DFT results

We ran r2SCAN+rVV10 on the band of the twist of BH2 bonded to C and Si (one mode per cell) at the reacting site after the step BH3(g) → BH2* + H* (at the two atoms of one dimer (bare Si and bare C)) on bare Si(001) slab with the (2×1) reconstruction (2.4 nm² cell) (remark: not checked against measurements; the product may have lower forms) and found that its I<sub>IR</sub> per cell (E ⊥ surface) is 0.0 km/mol.

When the band of the C-C stretch of CH3 bonded to C (mixed with the rock of CH3 bonded to C; the higher in wavenumber of 2 such; one mode per cell) at the reacting site before the step O-AlMe(OiPr)* + H2O → O-Al(OH)(OiPr)* + CH4 (earlier: AlMe2(OiPr) monomer binds at O-H and loses Me as CH4) on a-InGaZnO<sub>4</sub> with 6.9 surface OH sites per nm² (1.2 nm² cell) is calculated with r2SCAN+rVV10 (remark: not checked against measurements; one small patch, and a learned potential made the glass), the I<sub>IR</sub> per cell (E ⊥ surface) is 1.4 km/mol.

We ran GGA-PBEsol on the band of the skeletal bend at Si bonded to three F and Mo (mixed with the Mo-F stretch of F bonded to Mo and Si; the higher in wavenumber of 2 such; one mode per cell) at the reacting site before the step F* + SiF3* → SiF4 (earlier: SiF4 dissociates at its bond to F) on bare (110)-oriented Mo (1.1 nm² cell) (remark: not checked against measurements) and found that its I<sub>IR</sub> per cell (E ⊥ surface) is 30 km/mol.

We ran GGA-PBEsol on the band of the Mo-O stretch of O bonded to Ga and Mo (mixed with the Ga-O stretch of O bonded to Ga and Mo; one mode per cell) at the reacting site after the step O-H* + MoO2Cl2 → O-MoO2Cl* + HCl on GaAs(110), with one OH on each top Ga and one H on each top As (1.4 nm² cell) (remark: not checked against measurements; the product may have lower forms) and found that its I<sub>IR</sub> per cell (E ⊥ surface) is 22 km/mol.

We ran rev-vdW-DF2 on the band of the C-H stretch of CH bonded to two C and Ru (the higher in wavenumber of 2 such; 2 modes per cell) at the reacting site after the step Ru(chd)(CO)3 → Ru(chd)(CO)2* + CO (chd = 1,3-cyclohexadiene) on β-Si<sub>3</sub>N<sub>4</sub>(0001) with 6.0 NH<sub>2</sub>/nm² and 6.0 NH/nm² (1.5 nm² cell) (remark: not checked against measurements; the product may have lower forms) and found that its I<sub>IR</sub> per cell (E ⊥ surface) is 16 km/mol.

We ran r2SCAN+rVV10 on the band of the Si-O stretch of OH bonded to Si (mixed with the motion of the slab's own bonds; bend of OH bonded to Si; one mode per cell) at the reacting site before the step O-Hf(C5H5)(NMe2)(OH)* + H2O → O-Hf(C5H5)(OH)2* + HNMe2 (earlier: HfCp(NMe2)3 binds at O-H and loses NMe2 as HNMe2, then H2O replaces the grafted group's NMe2 with OH, releasing HNMe2) on α-cristobalite SiO<sub>2</sub>(101) surface with 4.9 single silanol groups per nm² (1.6 nm² cell) (remark: not checked against measurements) and found that its I<sub>IR</sub> per cell (E ⊥ surface) is 1.3 km/mol.

When the band of the antisymmetric Si-C stretch of CH3 bonded to Si (mixed with the Al-O stretch of OH bonded to two Al; rock of CH3 bonded to Si; 2 modes per cell) at the reacting site after the step O-H* + SiMe3(NMe2) → O-SiMe3* + HNMe2 on hydroxylated α-Al<sub>2</sub>O<sub>3</sub>(0001) (15.3 bridging OH/nm²) (1.4 nm² cell) is calculated with r2SCAN+rVV10 (remark: not checked against measurements; the product may have lower forms), the I<sub>IR</sub> per cell (E ⊥ surface) is 19 km/mol.

We ran GGA-PBEsol on the band of the skeletal bend at N bonded to two C and Hf (mixed with the Hf-N stretch of N bonded to two C and Hf; rock of CH3 bonded to N; the higher in wavenumber of 2 such; one mode per cell) at the reacting site after the step SiMe2(NMe2)2 → SiMe2(NMe2)* + NMe2* on adsorbate-free (-111) face of monoclinic-phase HfO<sub>2</sub> (1.3 nm² cell) (remark: not checked against measurements; the product may have lower forms; rough, from few k-points) and found that its IR band intensity per simulation cell (sum over both field directions parallel to the surface) is 0.9 km/mol.